Simulation summary

trigonal Hf₂SnSSe₅ (P3m1) by rev-vdW-DF2 => conduction-band effective mass 0.42 m_0
CsTlGeCl5Br (Imm2) by rev-vdW-DF2 => conduction-band effective mass 0.44 m_0
monoclinic K₂SrCd₂S₄ (C2/m) by DFT-PBEsol => conduction-band effective mass 0.27 m_0
rhombohedral Ac₂SH₄ (R3̄m) by r²SCAN+SOC (remark: doubtful) => conduction-band effective mass 0.69 m_0
rhombohedral SrCO₃ (R3m) by DFT-HSE06 => conduction-band effective mass 0.76 m_0
RbKBaSrCl6 (R3) by DFT-r2SCAN => conduction-band effective mass 0.47 m_0
Au2GeSSe2 (Cmc21) by rev-vdW-DF2 (remark: doubtful) => conduction-band effective mass 0.59 m_0
Sb4SSeTe4 (Cm) by r²SCAN+D3(BJ) => conduction-band effective mass 0.14 m_0